First-principles data

bond-order (force field) gives rhombohedral ordered Cd0.5Zn0.5Te [No. 160] a V/N of 30.7 Å^3/atom.
MACE-MPA-0 (machine-learned potential) predicts that RbLiNb2S6 [R32] has a V/N of 22.0 Å^3/atom.
GGA-PBEsol gives monoclinic ordered Ga0.5Al0.5 [No. 12] a V/N of 16.9 Å^3/atom.
RPBE gives orthorhombic Sc2InN3 [No. 71] ((001) plane strained biaxially by -1.2%) a V/N of 12.1 Å^3/atom.